DFT results

amorphous form of InGaZnO4, O atom (bonded to 1 In and 2 Zn; 3.22 Å from the defect) at an O vacancy holding one H (charge +1; as H on metal; the missing O was bonded to 1 In and 3 Zn; nearest metals Zn at 1.8 Å, Zn at 2.0 Å, In at 2.2 Å, Zn at 2.6 Å and Ga at 3.3 Å) | LAK on r2SCAN geometries (remark: such values missed their lab check; a learned potential made the glass) | ¹⁷O quadrupole coupling constant (C_Q) 4.90 MHz
a-InGaZnO (In:Ga:Zn = 2:1:3), O atom (bonded to 3 In and 1 Ga; 3.62 Å from the defect) at interstitial H (charge +1; as a hydroxyl; nearest metals Ga at 2.4 Å, In at 2.6 Å, In at 2.7 Å, In at 2.8 Å and In at 3.1 Å) | r2SCAN meta-GGA (remark: such values missed their lab check; a learned potential made the glass) | ¹⁷O quadrupole coupling constant (C_Q) -2.91 MHz | η (EFG) 0.70
amorphous In-Ga-Zn oxide (In:Ga:Zn = 4:1:1), O atom (bonded to 4 In; 2.83 Å from the defect) at an O vacancy holding one H (charge +1; as H on metal; the missing O was bonded to 4 In; nearest metals In at 2.0 Å, In at 2.1 Å, In at 2.2 Å, In at 2.8 Å and In at 3.7 Å) | HSE06 on r2SCAN geometries (remark: such values missed their lab check; a learned potential made the glass) | ¹⁷O quadrupole coupling constant (C_Q) 1.53 MHz
a-InGaZnO (In:Ga:Zn = 5:1:3), O atom (bonded to 1 Ga and 2 Zn at 1.85 to 1.95 Å), pristine, quenched model 2 | LAK on r2SCAN geometries (remark: such values missed their lab check; a learned potential made the glass) | ¹⁷O quadrupole coupling constant (C_Q) 4.24 MHz
a-InGaZnO (In:Ga:Zn = 3:2:1), O atom (bonded to 3 In and 1 Ga; 3.06 Å from the defect) at an O vacancy (charge 0; the missing O was bonded to 3 In and 1 Ga; nearest metals Ga at 1.4 Å, In at 1.8 Å, In at 2.3 Å, In at 2.9 Å and Ga at 3.7 Å) | r2SCAN meta-GGA (remark: such values missed their lab check; a learned potential made the glass; the structure isn't a minimum in HSE06) | ¹⁷O quadrupole coupling constant (C_Q) 2.87 MHz | η (EFG) 0.47
a-InGaZnO (In:Ga:Zn = 1:1:4), O atom (bonded to 1 In, 1 Ga and 2 Zn at 1.90 to 2.26 Å), pristine, quenched model 2 | LAK on r2SCAN geometries (remark: such values missed their lab check; a learned potential made the glass) | ¹⁷O quadrupole coupling constant (C_Q) -3.27 MHz
a-InGaZnO (In:Ga:Zn = 1:3:2), O atom (bonded to 1 In, 2 Ga and 1 Zn; 2.40 Å from the defect) at an O vacancy holding two H (charge +2; as one H on metal and a hydroxyl; the missing O was bonded to 2 In and 1 Ga; nearest metals Ga at 1.9 Å, In at 2.1 Å, In at 2.2 Å, Ga at 3.2 Å and Ga at 3.2 Å) | LAK on r2SCAN geometries (remark: such values missed their lab check; a learned potential made the glass) | ¹⁷O quadrupole coupling constant (C_Q) -3.27 MHz
a-InGaZnO (In:Ga:Zn = 1:3:6), O atom (bonded to 1 Ga and 3 Zn; 3.10 Å from the defect) at an O vacancy holding two H (charge 0; as two H on metals; the missing O was bonded to 1 Ga and 3 Zn; nearest metals Zn at 2.0 Å, Zn at 2.1 Å, Ga at 2.6 Å, Zn at 2.8 Å and Zn at 3.3 Å) | LAK on r2SCAN geometries (remark: such values missed their lab check; a learned potential made the glass) | ¹⁷O quadrupole coupling constant (C_Q) 3.27 MHz
amorphous indium gallium oxide with an atomic In:Ga ratio of 2:1, O atom (bonded to 3 In and 1 Ga; 2.41 Å from the defect) at interstitial H (charge -1; as H on metal; nearest metals In at 1.8 Å, In at 2.2 Å, Ga at 2.3 Å, In at 2.6 Å and Ga at 3.5 Å) | HSE06 on r2SCAN geometries (remark: such values missed their lab check; a learned potential made the glass; usually not the lowest form at this charge) | ¹⁷O quadrupole coupling constant (C_Q) 1.64 MHz
amorphous In-Ga-Zn oxide (In:Ga:Zn = 3:1:1), O atom (bonded to 2 Ga and 1 Zn; 3.61 Å from the defect) at an O vacancy (charge 0; the missing O was bonded to 2 In and 2 Zn; nearest metals In at 1.7 Å, Zn at 2.1 Å, In at 2.2 Å, Zn at 2.6 Å and Ga at 3.2 Å) | r2SCAN meta-GGA (remark: such values missed their lab check; a learned potential made the glass) | ¹⁷O quadrupole coupling constant (C_Q) 4.96 MHz | η (EFG) 0.14
amorphous In-Ga-Zn oxide (In:Ga:Zn = 5:1:6), O atom (bonded to 2 In and 2 Zn; 2.84 Å from the defect) at interstitial H (charge -1; as H on metal; nearest metals Zn at 1.7 Å, In at 2.0 Å, In at 2.6 Å, Zn at 3.0 Å and Ga at 3.1 Å) | HSE06 on r2SCAN geometries (remark: such values missed their lab check; a learned potential made the glass; usually not the lowest form at this charge; the sign means little, as η is near 1) | ¹⁷O quadrupole coupling constant (C_Q) 3.29 MHz
amorphous Ga-Zn oxide (Ga:Zn = 1:2), O atom (bonded to 1 Ga and 2 Zn; 3.91 Å from the defect) at an O vacancy holding two H (charge 0; as two H on metals; the missing O was bonded to 1 Ga and 3 Zn; nearest metals Zn at 1.6 Å, Ga at 1.9 Å, Zn at 1.9 Å, Zn at 3.0 Å and Zn at 3.2 Å) | HSE06 on r2SCAN geometries (remark: such values missed their lab check; a learned potential made the glass) | ¹⁷O quadrupole coupling constant (C_Q) 4.55 MHz
amorphous indium gallium oxide with an atomic In:Ga ratio of 1:1, O atom (bonded to 4 In; 3.21 Å from the defect) at interstitial H (charge -1; as H on metal; nearest metals Ga at 1.7 Å, Ga at 2.2 Å, In at 2.3 Å, In at 2.9 Å and Ga at 3.1 Å) | HSE06 on r2SCAN geometries (remark: such values missed their lab check; a learned potential made the glass; usually not the lowest form at this charge; includes a lasting rearrangement of the glass) | ¹⁷O quadrupole coupling constant (C_Q) 1.49 MHz
amorphous In-Ga-Zn oxide (In:Ga:Zn = 2:1:1), O atom (bonded to 2 In and 1 Zn; 3.75 Å from the defect) at an O vacancy (charge 0; the missing O was bonded to 2 In and 2 Zn; nearest metals Zn at 1.6 Å, Zn at 1.9 Å, In at 2.1 Å, In at 2.5 Å and Ga at 3.4 Å) | HSE06 on r2SCAN geometries (remark: such values missed their lab check; a learned potential made the glass) | ¹⁷O quadrupole coupling constant (C_Q) 2.04 MHz
amorphous gallium zinc oxide with an atomic Ga:Zn ratio of 1:5, O atom (bonded to 2 Ga and 1 Zn; 2.91 Å from the defect) at an O vacancy (charge 0; the missing O was bonded to 2 Ga and 1 Zn; nearest metals Ga at 1.4 Å, Ga at 1.6 Å, Zn at 1.7 Å, Zn at 3.3 Å and Zn at 3.4 Å) | HSE06 on r2SCAN geometries (remark: such values missed their lab check; a learned potential made the glass) | ¹⁷O quadrupole coupling constant (C_Q) 5.74 MHz
amorphous form of Ga2O3, O atom (bonded to 3 Ga; 3.43 Å from the defect) at an O vacancy (charge 0; the missing O was bonded to 2 Ga; nearest metals Ga at 1.3 Å, Ga at 1.6 Å, Ga at 3.0 Å, Ga at 3.5 Å and Ga at 3.7 Å) | r2SCAN meta-GGA (remark: such values missed their lab check; a learned potential made the glass; includes a lasting rearrangement of the glass; the sign means little, as η is near 1) | ¹⁷O quadrupole coupling constant (C_Q) -4.55 MHz | η (EFG) 0.98
amorphous indium zinc oxide with an atomic In:Zn ratio of 1:2, O atom (bonded to 3 In; to 3 In and 1 Zn without the defect; 2.99 Å from the defect) at an O vacancy holding one H (charge -1; as H on metal; the missing O was bonded to 4 In; nearest metals In at 1.9 Å, In at 2.2 Å, In at 2.3 Å, In at 2.7 Å and Zn at 2.9 Å) | HSE06 on r2SCAN geometries (remark: such values missed their lab check; a learned potential made the glass; it may ionize in a larger cell; metals trap two of the electrons, and in HSE06 such forms are almost never as stable as charge +1) | ¹⁷O quadrupole coupling constant (C_Q) 2.97 MHz
amorphous In-Ga oxide (In:Ga = 3:1), O atom (bonded to 4 In; 3.73 Å from the defect) at interstitial H (charge -1; as H on metal; nearest metals In at 1.8 Å, In at 2.0 Å, Ga at 2.8 Å, In at 3.0 Å and Ga at 3.7 Å) | HSE06 on r2SCAN geometries (remark: such values missed their lab check; a learned potential made the glass; usually not the lowest form at this charge) | ¹⁷O quadrupole coupling constant (C_Q) -1.66 MHz
amorphous In-Zn oxide (In:Zn = 1:1), O atom (bonded to 3 In and 1 Zn at 1.92 to 2.41 Å), defect-free, quenched sample 4 | HSE06 on r2SCAN geometries (remark: such values missed their lab check; a learned potential made the glass) | ¹⁷O quadrupole coupling constant (C_Q) 3.55 MHz
amorphous In-Ga-Zn oxide (In:Ga:Zn = 1:4:1), O atom (bonded to 2 Ga and 1 Zn; 3.92 Å from the defect) at interstitial H (charge -1; as a hydroxyl; nearest metals Ga at 2.4 Å, Ga at 2.4 Å, Ga at 2.4 Å, Ga at 2.5 Å and Ga at 2.8 Å) | HSE06 on r2SCAN geometries (remark: such values missed their lab check; a learned potential made the glass; it may ionize in a larger cell; metals trap two of the electrons, and in HSE06 such forms are almost never as stable as charge +1) | ¹⁷O quadrupole coupling constant (C_Q) 4.92 MHz
a-InGaZnO (In:Ga:Zn = 2:2:1), O atom (bonded to 2 In and 2 Ga; 3.77 Å from the defect) at interstitial H (charge -1; as a hydroxyl; nearest metals Ga at 2.4 Å, Zn at 2.6 Å, Zn at 2.6 Å, In at 2.8 Å and Ga at 2.9 Å) | r2SCAN meta-GGA (remark: such values missed their lab check; a learned potential made the glass; it may ionize in a larger cell; metals trap two of the electrons, and in HSE06 such forms are almost never as stable as charge +1) | ¹⁷O quadrupole coupling constant (C_Q) -1.56 MHz | η (EFG) 0.68
amorphous In2O3, O atom (bonded to 4 In; 3.08 Å from the defect) at an O vacancy (charge 0; the missing O was bonded to 4 In; nearest metals In at 1.6 Å, In at 1.8 Å, In at 2.2 Å, In at 2.5 Å and In at 3.6 Å) | LAK on r2SCAN geometries (remark: such values missed their lab check; a learned potential made the glass) | ¹⁷O quadrupole coupling constant (C_Q) -2.22 MHz
a-InGaZnO (In:Ga:Zn = 4:2:3), O atom (bonded to 2 In and 1 Zn; 3.53 Å from the defect) at an O vacancy (charge +2; the missing O was bonded to 2 In and 1 Zn; nearest metals Zn at 2.0 Å, In at 2.4 Å, In at 2.6 Å, In at 3.1 Å and Zn at 3.1 Å) | HSE06 on r2SCAN geometries (remark: such values missed their lab check; a learned potential made the glass) | ¹⁷O quadrupole coupling constant (C_Q) 4.59 MHz
amorphous In-Ga-Zn oxide (In:Ga:Zn = 3:1:2), O atom (bonded to 2 In and 2 Zn at 2.00 to 2.21 Å), defect-free, quenched sample 5 | r2SCAN with semicore states (remark: such values missed their lab check; a learned potential made the glass) | ¹⁷O quadrupole coupling constant (C_Q) 2.35 MHz
amorphous indium zinc oxide with an atomic In:Zn ratio of 1:3, O atom (bonded to 4 Zn; 3.63 Å from the defect) at an O vacancy (charge +2; the missing O was bonded to 1 In and 3 Zn; nearest metals Zn at 1.9 Å, In at 2.6 Å, Zn at 2.7 Å, Zn at 2.7 Å and Zn at 3.1 Å) | r2SCAN meta-GGA (remark: such values missed their lab check; a learned potential made the glass) | ¹⁷O quadrupole coupling constant (C_Q) -2.33 MHz | η (EFG) 0.49
a-InGaZnO (In:Ga:Zn = 2:3:1), O atom (bonded to 1 In and 2 Ga; 3.84 Å from the defect) at interstitial H (charge -1; as a hydroxyl; nearest metals Zn at 2.4 Å, In at 2.5 Å, In at 2.5 Å, In at 2.6 Å and In at 2.9 Å) | r2SCAN meta-GGA (remark: such values missed their lab check; a learned potential made the glass; metals trap two of the electrons, and in HSE06 such forms are almost never as stable as charge +1; includes a lasting rearrangement of the glass; the sign means little, as η is near 1) | ¹⁷O quadrupole coupling constant (C_Q) 5.57 MHz | η (EFG) 0.92